Simulation summary

* Cu1 Ni2 O3 (space group Ama2, #40): HSE average altermagnetic spin splitting (HSE06) 0.071 eV